First-principles data

According to r2SCAN+rVV10, AgAuBaGeS4 (space group C2, No. 5) has a Vzz(Au) of -41.4 ×10²¹ V/m², an electric field gradient asymmetry η at the gold nucleus of 0.13, a magnitude of CQ(Au) of 547 MHz and a highest Au NQR frequency of 274 MHz.
According to r²SCAN, C15 NbCo2 (space group Fd-3m) has a magnon stiffness constant D of 458 meV Å² and a micromagnetic exchange constant of 16 pJ/m.
At the r²SCAN level, interstitial Co in amorphous Ta2O5 (mean over sites, Fermi level at the valence band's top, against fcc Co) (remark: the same calculation in HSE06 failed its lab check; a learned potential made the glass) shows a formation energy in charge state +4 of -5.59 eV, a formation energy in charge state +3 of -5.46 eV, a formation energy in charge state +2 of -4.49 eV, a formation energy in charge state +1 of -1.55 eV and a formation energy in charge state 0 of 2.16 eV.
At the r²SCAN level, the 197Au Mössbauer parameters of AuC2Hf4Si (space group P-6m2, No. 187) shows a quadrupole splitting ΔEQ of Au of -4.69 mm/s, a Vzz(Au) of -44.2 ×10²¹ V/m² and an electric field gradient asymmetry η at the gold nucleus of 0.00.